Calculated properties

r2SCAN+rVV10 run on unsupported (100) slab of rutile TiO2 (space group P42/mnm) containing 6 cation layers, 2×2 cell of 54 Å² with 1 (O → 2 Cl) exchanges per face (remark: not checked against measurements; these methods wrongly put other TiO2 phases below rutile) finished: energy relative to the bulk rutile (P42/mnm) phase and free HCl and H2O at 0 K = 253.9 meV per cation